First-principles data

[HSE06 ΔSCF on r2SCAN+rVV10 geometries] unpassivated silicon (100) in the p(2×2) tilted-dimer structure, Cl atom (bonded to Si of the surface; one of 2 alike) of reacted WCl5 (split into Cl3W (on Si) and 2 × Cl (on Si)), coverage 0.85 per nm² (remark: not checked against measurements; other products may be lower): EB(Cl 2p3/2) − EB(Cl 2p3/2, Cl bonded to H in HCl gas) = -3.39 eV
[RPBE ΔSCF on r2SCAN+rVV10 geometries] uncovered (110) face of molybdenum, Cl atom (in Cl2Nb; bonded to Nb, and to Mo of the surface; one of 2 alike) of reacted NbCl5 (split into Cl2Nb (on Mo) and 3 × Cl (on Mo)), coverage 0.89 per nm² (remark: not checked against measurements; other products may be lower): ΔEB(Cl 2p3/2) + Φ(adsorbate-free surface), relative to the average over 5 Cl bonded to Nb in gaseous NbCl5 = -2.26 eV
[PBEsol ΔSCF on r2SCAN+rVV10 geometries] hydroxylated m-ZrO2(-111) at a bridging OH coverage of 4.5 nm⁻², Cl atom (bonded to Ta, and to Zr of the surface) of intact adsorbed TaCl5, coverage 0.75 per nm² (remark: not checked against measurements; a bond of the surface opens): Cl 2p3/2 chemical shift referenced to gas-phase TaCl5, mean of 5 Cl bonded to Ta = -2.53 eV
[PBEsol ΔSCF on r2SCAN+rVV10 geometries] hydroxylated monoclinic HfO2 (-111) facet with 2.3 terminal OH and 2.3 μ-OH groups per nm², Cl atom (in Cl4Ta; bonded to Ta; one of 2 alike) of the adsorbed product of the step O-H* + TaCl5 → O-TaCl4* + HCl, coverage 0.76 per nm² (remark: not checked against measurements; the product may have lower forms): Cl 2p3/2 chemical shift referenced to gas-phase TaCl5, mean of 5 Cl bonded to Ta = -2.31 eV
[HSE06 ΔSCF on r2SCAN+rVV10 geometries] fluorinated wurtzite ZnO(10-10), with 11.9 F per nm², Cl atom (bonded to 2 Zn of the surface) of reacted HCl (split into Cl (on Zn) and H (on O)), coverage 0.75 per nm² (remark: not checked against measurements; the surface is metastable, as it has a lower form; other products may be lower): EB(Cl 2p3/2) − EB(Cl 2p3/2, Cl bonded to H in HCl gas) = -1.55 eV
[HSE06 ΔSCF on r2SCAN+rVV10 geometries] AlN(0001) with OH (θ = 3/4) and H2O (θ = 1/4) coadsorbed on separate top-layer Al atoms, Cl atom (no bond to the surface; accepting 3 H bonds from O) of reacted HCl (split into Cl (with no bond to the surface) and H (on O)), coverage 1.00 per nm² (remark: not checked against measurements; the slab has an unscreened polarization field; the surface is metastable, as it has a lower form; other products may be lower): EB(Cl 2p3/2) − EB(Cl 2p3/2, Cl bonded to H in HCl gas) = -4.83 eV
[PBEsol ΔSCF on r2SCAN+rVV10 geometries] clean GaN(10-10), Cl atom (in Cl3Si; bonded to Si; one of 2 alike) of reacted SiCl4 (split into Cl3Si (on Ga and N) and Cl (on Ga)), coverage 1.01 per nm² (remark: not checked against measurements; other products may be lower): EB(Cl 2p3/2) − EB(Cl 2p3/2, Cl bonded to Si in SiCl4 gas) = -1.74 eV
[PBEsol ΔSCF on r2SCAN+rVV10 geometries] Ir(111), with a quarter layer of O in fcc hollows (2×2), Cl atom (bonded to Mo, and to Ir of the surface; one of 2 alike) of intact adsorbed MoCl5, coverage 0.98 per nm² (remark: not checked against measurements; may be in another magnetic state; at best metastable, as a reacted form is lower; a bond of the surface opens): BE(Cl 2p3/2) + Φ(adsorbate-free surface) − BE(Cl 2p3/2, Cl bonded to H in HCl gas) = -3.76 eV
[r2SCAN ΔSCF on r2SCAN+rVV10 geometries] bare (10-10)-oriented β-Si3N4 surface, Cl atom (in Cl2Zr; bonded to Zr, and to Si of the surface) of reacted ZrCl4 (split into Cl2Zr (on N and Si) and 2 × Cl (on Si)), coverage 0.76 per nm² (remark: not checked against measurements; other products may be lower): EB(Cl 2p3/2) − EB(Cl 2p3/2, Cl bonded to Zr in ZrCl4 gas) = 0.55 eV, initial-state component of the Cl 2p3/2 binding energy shift with respect to Cl bound to Zr in gaseous ZrCl4 = 1.69 eV, final-state component ΔE_final of the Cl 2p3/2 shift from Cl bonded to Zr in ZrCl4 gas = -1.14 eV
[HSE06 ΔSCF on r2SCAN+rVV10 geometries] a-InGaZnO4 (6.9 OH/nm²), Cl atom (in Cl4Ta; bonded to Ta, and to In of the surface) of reacted TaCl5 (split into Cl4Ta (on In and O) and Cl (on Ga)), coverage 0.86 per nm² (remark: not checked against measurements; one small patch, and a learned potential made the glass; the surface is metastable, as it has a lower form; other products may be lower): Cl 2p3/2 chemical shift referenced to gas-phase TaCl5, mean of 5 Cl bonded to Ta = -2.54 eV
[HSE06 ΔSCF on r2SCAN+rVV10 geometries] Si0.5Ge0.5(100)-(2×1), with one H on each dimer atom, Cl atom (bonded to Ta; Cl-Ta 2.26 Å) of intact adsorbed TaCl5, coverage 0.82 per nm² (remark: not checked against measurements; one random arrangement of the alloy): Cl 2p3/2 chemical shift referenced to gas-phase TaCl5, mean of 5 Cl bonded to Ta = -1.57 eV
[PBEsol ΔSCF on r2SCAN+rVV10 geometries] clean TiN(100), Cl atom (bonded to Ti of the surface; one of 2 alike) of the adsorbed product of the step TiCl3* → TiCl2* + Cl* (earlier: TiCl4 dissociates at its bond to Cl), coverage 0.86 per nm² (remark: not checked against measurements; the product may have lower forms): BE(Cl 2p3/2) + Φ(adsorbate-free surface) − BE(Cl 2p3/2, Cl bonded to Ti in TiCl4 gas) = -5.21 eV
[PBEsol ΔSCF on r2SCAN+rVV10 geometries] uncovered (110) face of tungsten, Cl atom (bonded to 3 W of the surface; one of 2 alike) of reacted SOCl2 (split into S (on W), O (on W) and 2 × Cl (on W)), coverage 0.88 per nm² (remark: not checked against measurements; other products may be lower): BE(Cl 2p3/2) + Φ(adsorbate-free surface) − BE(Cl 2p3/2, Cl bonded to S in SOCl2 gas) = -1.83 eV
[r2SCAN ΔSCF on r2SCAN+rVV10 geometries] bare Ta(110), Cl atom (bonded to 3 Ta of the surface) of reacted AlMe2Cl (split into C2H5Al (on Ta), H (on Ta) and Cl (on Ta)), coverage 0.81 per nm² (remark: not checked against measurements; other products may be lower): core-level Cl 2p3/2 binding-energy shift (relative to Cl bonded to Al in gaseous AlMe2Cl, after adding the adsorbate-free surface's work function) = -0.72 eV, initial-state part of the Cl 2p3/2 shift (relative to Cl bonded to Al in gaseous AlMe2Cl, after adding the adsorbate-free surface's work function) = 2.53 eV, final-state (screening) part of the Cl 2p3/2 shift (relative to Cl bonded to Al in gaseous AlMe2Cl, after adding the adsorbate-free surface's work function) = -3.25 eV
[PBEsol ΔSCF on r2SCAN+rVV10 geometries] bare cubic TaN(100), distorted, Cl atom (bonded to Ta of the surface; one of 2 alike) of reacted GeCl4 (split into Cl2Ge (on Ta) and 2 × Cl (on Ta)), coverage 0.65 per nm² (remark: not checked against measurements; the thin slab distorts; the surface is metastable, as it has a lower form; the slab is probably too thin, so it may be 0.4 eV off; other products may be lower): BE(Cl 2p3/2) + Φ(adsorbate-free surface) − BE(Cl 2p3/2, Cl bonded to Ge in GeCl4 gas) = -4.66 eV
[r2SCAN ΔSCF on r2SCAN+rVV10 geometries] hydroxylated anatase TiO2 (001) facet with 4.7 singly coordinated OH groups per nm², Cl atom (in Cl5Si2; bonded to Si; one of 5 alike) of the adsorbed product of the step O-H* + Si2Cl6 → O-Si(SiCl3)Cl2* + HCl (SiCl3 = trichlorosilyl), coverage 0.78 per nm² (remark: not checked against measurements; the real surface's full reconstruction is left out; the product may have lower forms): EB(Cl 2p3/2) − EB(Cl 2p3/2, Cl bonded to Si in Si2Cl6 gas) = -1.14 eV, initial-state component of the Cl 2p3/2 binding energy shift with respect to Cl bound to Si in gaseous Si2Cl6 = -0.29 eV, final-state component ΔE_final of the Cl 2p3/2 shift from Cl bonded to Si in Si2Cl6 gas = -0.85 eV
[r2SCAN ΔSCF on r2SCAN+rVV10 geometries] uncovered (111) face of rhodium, Cl atom (bonded to P, and to Rh of the surface) of intact adsorbed PCl3, coverage 1.01 per nm² (remark: not checked against measurements; at best metastable, as a reacted form is lower): BE(Cl 2p3/2) + Φ(adsorbate-free surface) − BE(Cl 2p3/2, Cl bonded to P in PCl3 gas) = -2.11 eV, Cl 2p3/2 BE shift, initial-state part (adsorbate-free surface WF added, reference: Cl bonded to P in gas-phase PCl3) = 0.91 eV, electronic relaxation part of the work-function-corrected chlorine 2p3/2 XPS shift vs. Cl attached to P in PCl3 vapour (Φ of the adsorbate-free surface added) = -3.02 eV